{"formula": "magnesium hafnate (MgHfO3)", "sg": "I4/mcm", "xc": "MACE-MPA-0 (machine-learned potential)", "lowest optical phonon at the zone centre (negative if imaginary) [cm⁻¹]": -282.2}